First-principles data

Q: What does LAK give for CsCl-type AgMg (constrained to the MgMn lattice)?
A: The DOS within ~0.4 eV of EF is 0.272 states/eV per atom.